Within DD-PBE0 + transition-state theory with r2SCAN prefactors, interstitial H in amorphous In-Ga-Zn oxide (In:Ga:Zn = 1:2:1) (mean over samples) (remark: a learned potential made the glass; the activation energy is too high, to judge by measurements) is found to have a log10 of the defect's diffusivity in cm²/s (at 100 °C, Fermi level at the conduction band minimum, with trapping at charge -1) of -21.3, a log10 of the defect's diffusivity in cm²/s (at 200 °C, Fermi level at the conduction band minimum, with trapping at charge -1) of -17.1, a log10 of the defect's diffusivity in cm²/s (at 300 °C, Fermi level at the conduction band minimum, with trapping at charge -1) of -14.3 and a log10 of the defect's diffusivity in cm²/s (at 400 °C, Fermi level at the conduction band minimum, with trapping at charge -1) of -12.4. the product complex of the gas-phase reaction HCl + Si(OH)3(Si(OH)3) → SiH(OH)3 + SiCl(OH)3 (singlet; second reactant: a molecular model of an oxygen vacancy, which is an Si-Si bond; surface modeled: silica) was studied in ωB97X-D3(BJ), where its entropy at 298 K and 1 bar relative to the separated reactants equals -136.2 J/(mol K) and its total Hirshfeld charge on the first reactant's atoms equals -0.23 e. the reaction Ti(N(CH3)2)2(NH)* + H* → Ti(N(CH3)2)(NH)* + HN(CH3)2* on N/Ti-terminated TiN(100) was studied in harmonic transition-state theory on rev-vdW-DF2 (remark: this method missed its lab check on barriers; the saddle is only one stage's, and another may be higher; DFT didn't follow the whole path), where its log10 of the forward rate constant in s⁻¹ (200 °C, per site at unit coverages) equals -3.7, its log10 of the forward rate constant in s⁻¹ (300 °C, per site at unit coverages) equals -0.6, its log10 of the forward rate constant in s⁻¹ (400 °C, per site at unit coverages) equals 1.6 and its log10 of the backward rate constant in s⁻¹ (300 °C, per site at unit coverages) equals 6.2. AlMe2Cl adsorbed on hydroxylated α-Al2O3(0001), with 5.1 terminal OH and 5.1 bridging OH per nm² (coverage 0.73 per nm², intact) was studied in ωB97M-V//r2SCAN+rVV10 (remark: not checked against measurements; counts from the monomer, though the vapour can be largely dimers), where its adsorption energy (negative if bound) equals -1.85 eV. Si3Ge (space group P-4m2) in which Al replaces 1.56% of the Ge atoms (1.9×10²⁰ cm⁻³) (ordered alloy supercell, periodic charge-neutral doping, pristine r2SCAN lattice constants, SOC not included) was studied in LAK on r2SCAN geometries (remark: the same calculation in HSE06 missed its lab check), where its calculated change in the band gap (undoped host with as many holes in jellium) equals 0.004 eV, its optical effective mass (undoped host with as many holes in jellium) equals 0.329 m_e and its unscreened plasma energy (undoped host with as many holes in jellium) equals 0.889 eV. a substrate-free (100) film of beta-Ga2O3 (C2/m) made up of 6 cationic layers (indexed with a = 12.2 Å, b = 3.0 Å, c = 5.8 Å, clean slab biaxially strained by +2%) was studied in one-shot HSE06 on r2SCAN+rVV10 orbitals and geometries (remark: not checked against measurements), where its surface energy (mean of both faces, relative to the equally strained crystal) equals 0.63 J/m2, its energy relative to the bulk β (C2/m) phase without strain equals 137.0 meV per cation and its energy of the equally strained crystal that it was cut from relative to the bulk β (C2/m) phase without strain equals 16.7 meV per cation. Within CCSD(T)//PBE0-D3(BJ), the gas-phase reaction In(tBu)Cl2 → InCl2 + tBu (remark: not checked against measurements) is found to have a bond dissociation enthalpy at 298 K of 228.0 kJ/mol. Within r2SCAN-D4//ωB97X-D3(BJ), the gas-phase dissociation MgCl(NHMe) → MgCl + NHMe (remark: not checked against measurements) is found to have a bond dissociation energy at 0 K of 2.85 eV. Within PBEsol, interstitial C at the 52.2° Σ75 asymmetric GB in bcc Mo with (3 -4 0)/(2 -11 10) planes (site ranked 133 of 140 by stability with a machine-learned interatomic potential (1 = most stable), 0.67 solute atoms/nm²) (remark: not checked against measurements) is found to have a segregation energy from its most stable site in bulk Mo (negative if bound) of 0.02 eV. Within HSE06, a single Au atom adsorbed on a suspended 2H-MoS2 monolayer (remark: such sites, shapes and spins missed their lab check) is found to have a height of the Au atom above the sheet's outer atomic plane (charge 0) of 2.37 Å, a Bader charge of the Au atom (charge 0) of -0.05 e, a net spin moment (charge -1) of 0.0 μB, a distance from the Au atom to its nearest neighbour, S (charge -1) of 2.80 Å, a height of the Au atom above the sheet's outer atomic plane (charge -1) of 2.17 Å and a Bader charge of the Au atom (charge -1) of -0.26 e. Within ωB97M-V//r2SCAN+rVV10, the reaction O-H* + AlCl3 → O-AlCl2* + HCl (first ligand exchange) on amorphous HfO2 surface bearing 6.7 OH groups per nm² (lateral cell area of 1.19 nm²) (remark: not checked against measurements; a more strongly bound state lies off this path; one patch of a glass that a learned potential made) is found to have an adsorption energy before reaction (negative if bound) of -2.75 eV. Within r2SCAN+rVV10 on rescaled PBEsol geometries, the [010] step on the (100) surface of Rh [Fm-3m] (no reconstruction, monolayer-high, from the (301) vicinal surface with 5.7 Å wide terraces) (remark: this method missed its lab check) is found to have a step formation energy per period of 456 meV and a step formation energy per length of 120.1 meV/Å. monolayer MoS2 capped with two WS2 layers in an overall AbA CaC AcA registry (lowest layer first) (site letters run upward, cations lowercase and anions uppercase, layers constrained to equal in-plane lattice constants) was studied in HSE06 on r2SCAN+rVV10 geometries (remark: not checked against measurements), where its share of the conduction band minimum on layer 2 from the bottom equals 0.00 % and its share of the conduction band minimum on layer 3 from the bottom equals 0.00 %. Within HSE06 on r2SCAN+rVV10 geometries, polar o-Hf0.5Zr0.5O2 with 3.12% of the cations replaced by Cd and 1.56% of the O sites left vacant as compensation (σ = 0, single SQS configuration, Zr16Hf15CdO63) (remark: not checked against measurements) is found to have a calculated band gap (counting any defect levels) of 4.68 eV. Within PBEsol + Boltzmann transport with a constant mean free path, δ-Ni2Al3 (crystal structure from r2SCAN) (remark: the same calculation in r2SCAN missed its lab check) is found to have an apparent carrier density from the size of the mean Hall coefficient at 295 K of 2.87 ×10²² cm⁻³ and a Hall mobility at 295 K per nm of mean free path of 1.61 cm²/(V s). The etch step (*O)3Si(CH3) + H2O(g) → (*O)2Si(CH3)(OH) + *OH (H2O breaking the Si-O back bond) on amorphous SiO2 functionalized with Si-CH3 at 4.1 groups per nm² (reacting Si initially has nearest neighbors O at 1.61, 1.64 and 1.66 Å and C at 1.84 Å and loses its bond to the one at 1.66 Å, 1.45 nm² cell) was studied in HSE06-D3(BJ)//r2SCAN+rVV10 (remark: r2SCAN+rVV10 missed its lab check on barriers; may include the release of crowding strain; one patch of a glass that a learned potential made; one site of one small amorphous model), where its activation barrier (from the adsorbed state) equals 1.65 eV, its transition-state energy (relative to the separated reactants) equals 1.25 eV and its reverse barrier equals 2.31 eV. gaseous AlEt2 (name: diethylaluminium) was studied in r2SCAN-D4//ωB97X-D3(BJ), where its adiabatic ionization energy equals 6.15 eV. Within ωB97M-V//ωB97X-D3(BJ), the gas-phase dissociative electron attachment e⁻ + AsH2(SMe) → AsH(SMe) + H⁻ (remark: not checked against measurements) is found to have a thermochemical threshold energy at 0 K of 2.07 eV. polar orthorhombic (Pca21) Hf0.5Zr0.5O2 with Ca on 6.25% of the cation sites and Nb on 12.5% of the cation sites (stress-free, one quasi-random Hf13Zr13Nb4Ca2O64 cell, uniform polarization reversal through the tetragonal structure) was studied in HSE06 on r2SCAN+rVV10 geometries (remark: the tetragonal structure is no minimum here, so the path may pass by others), where its calculated band gap (at the transition state) equals 4.59 eV. An O atom (bonded to 2 In and 1 Ga at 1.91 to 2.14 Å) in a-InGaZnO4 at a low density of 4.75 g/cm³ (defect-free quenched configuration #2) was studied in r²SCAN (remark: such values missed their lab check; a learned potential made the glass), where its quadrupole coupling C_Q of ¹⁷O equals 4.20 MHz and its field-gradient asymmetry η equals 0.62. dissociation of adsorbed HN(CH3)2 into N(CH3)2* and H* on Si-terminated NiSi2(111) was studied in harmonic transition-state theory on optB88-vdW//rev-vdW-DF2 (remark: the same calculation in rev-vdW-DF2 missed its lab check on barriers), where its log10 of the forward rate constant in s⁻¹ (200 °C) equals 3.9, its log10 of the forward rate constant in s⁻¹ (300 °C) equals 5.5, its log10 of the forward rate constant in s⁻¹ (400 °C) equals 6.6, its log10 of the backward rate constant in s⁻¹ (300 °C, per site at unit coverages) equals 1.9 and its log10 of the reaction probability per collision from the gas (300 °C) equals -1.9. aqueous acid attack by H3O⁺ on cluster-modeled GeO2 (Ge(OH)3-OGe(OH)3) with hydrolytic Ge-O bond rupture (3 additional explicit water molecules, 1 M etchant, associative pathway, not the lowest path found) was studied in LC-ωPBE-D3(BJ)/SMD//B3LYP-D4 (remark: this method missed its lab check; probably too high, as the hydronium must stay beside the bond), where its Gibbs energy barrier at 25 °C (largest rise from the reactants or any minimum reached first) equals 60.8 kJ/mol. NH2 on Ir(111) in the presence of preadsorbed EtCp (1.2 ligands/nm²) (lateral cell area: 1.61 nm²) was studied in RPBE//rev-vdW-DF2 (remark: the same calculation in rev-vdW-DF2 missed its lab check on clean surfaces), where its formation energy (against NH3(g) and H2(g)) equals 0.27 eV. the gas-phase ion-pair formation e⁻ + SiF2ClBr → SiF2Cl⁺ + Br⁻ + e⁻ was studied in r2SCAN-D4//ωB97X-D3(BJ) (remark: not checked against measurements), where its thermochemical threshold energy at 0 K equals 9.43 eV.